Computed values

Task: estimate the AM05 result for the ordered Hf0.5Zr0.5O2(100) surface (No. 65) (6.8 Å film).
Answer: electron affinity 3.19 eV